Calculated properties

With r²SCAN+DMFT at 600 K, we obtain for Ti2O3 (space group Pbcn) (double counting: following, kelvin: 600) a smaller of the magnetic-ion shares of the valence and conduction band edge states in DMFT, taken as 0 when no gap exists or a wide band sets it of 0.00 %.